First-principles data

Within r²SCAN, HfRh4In3 [I4/mmm] is found to have a real part of the dielectric constant at a wavelength of 633 nm of 7.3 and an imaginary relative permittivity (2nk) at 633 nm of 22.

Within r²SCAN, Mg2P2Rh5Sn [P4/mbm] is found to have a real part of the dielectric constant at a wavelength of 633 nm of 0.18 and an imaginary relative permittivity (2nk) at 633 nm of 15.

Within r²SCAN, Al2Au2Cu [Pmmn] is found to have a real part of the dielectric constant at a wavelength of 633 nm of -12 and an imaginary relative permittivity (2nk) at 633 nm of 6.4.

Within r²SCAN, AuCa2Ge [P21/m] is found to have a real part of the dielectric constant at a wavelength of 633 nm of -2.5 and an imaginary relative permittivity (2nk) at 633 nm of 17.

K2LiMnCl6 [P-3m1] was studied in r²SCAN+U+rVV10, where its real part of the dielectric constant at a wavelength of 633 nm equals 1.9 and its imaginary relative permittivity (2nk) at 633 nm equals 0.53.

Within r²SCAN, Cu3Ge2Mg2 [C2/m] is found to have a real part of the dielectric constant at a wavelength of 633 nm of -8.1 and an imaginary relative permittivity (2nk) at 633 nm of 23.

Au3InMg2Sr3 [Amm2] was studied in r²SCAN, where its real part of the dielectric constant at a wavelength of 633 nm equals -7.9 and its imaginary relative permittivity (2nk) at 633 nm equals 13.

Within r²SCAN, Pd8Sb2Se [C2/m] is found to have a real part of the dielectric constant at a wavelength of 633 nm of -2.2 and an imaginary relative permittivity (2nk) at 633 nm of 15.